{"compound": "Al_Si substitutional defect at the (011) twin boundary of MnP-type NiSi", "system": "solute coverage 1.51 atoms/nm²", "method": "r²SCAN", "remark": "the solute's site lies off the boundary plane", "min. Al-Ni interatomic distance, d_min [Å]": 2.38, "min. Al-Si interatomic distance, d_min [Å]": 2.63, "q_Bader(Al solute) [e]": 1.97, "change in grain boundary normal expansion with respect to the clean boundary [Å]": 0.02}
{"compound": "Al-decorated Σ9 [1-10] (221) symmetrical tilt GB in CsCl-type NiAl (Al on Ni sites)", "system": "solute coverage 1.35 atoms/nm²", "method": "r²SCAN", "remark": "a lower structure may exist", "min. Al-Ni interatomic distance, d_min [Å]": 2.33, "minimum Al–Al separation [Å]": 2.56, "change in grain boundary normal expansion with respect to the clean boundary [Å]": 0.06}